crystal & case & method & remark & result \\
\hline
the 180° domain wall on (100) in tetragonal BaTiO3 & at -0.5% biaxial strain across the polar axis & LDA on r²SCAN+rVV10 geometries & not checked against measurements; may not be converged with the cell's length & areal energy barrier for rigid domain-wall motion by one step 29.7 mJ/m² \\
180° domain wall on the (100) plane in tetragonal KNbO$_{3}$ & -1% in-plane biaxial strain, polar axis out of plane & LDA on r²SCAN+rVV10 geometries & not checked against measurements; the path didn't fully converge; may not be converged with the cell's length & areal energy barrier for rigid domain-wall motion by one step 87.4 mJ/m² \\
180° domain wall on (010) in polar orthorhombic (Pca21) HfO$_{2}$ & with the tetragonal pattern reversed and the polar layers shifted by half a cell, at +2% biaxial strain across the polar axis & r²SCAN+rVV10 & not checked against measurements; the path didn't fully converge & wall-migration barrier for the entire wall advancing one step, each O staying in its own cation tetrahedron 295.6 mJ/m² \\
180° DW on (31-40) in wurtzite-type BN & IDB* with kinks 3.5 u.c. apart, migration step = shift of the existing kinks, -4% biaxial strain ⊥ c & LDA on r²SCAN+rVV10 geometries & not checked against measurements; the path didn't fully converge & areal energy barrier for rigid domain-wall motion by one step 538.6 mJ/m² \\